Calculated properties

An In atom (bonded to 6 O; 3.77 Å from the defect) at an O vacancy holding one H (charge +1; as H on metal; the missing O was bonded to 3 In and 1 Zn; nearest metals Zn at 1.8 Å, In at 2.2 Å, In at 2.3 Å, In at 2.5 Å and Zn at 3.0 Å) in amorphous form of InGaZnO4 was studied in HSE06 on r²SCAN geometries (remark: such values missed their lab check, which had only other elements; a learned potential made the glass), where its ¹¹⁵In nuclear quadrupole coupling constant (C_Q) equals -295 MHz.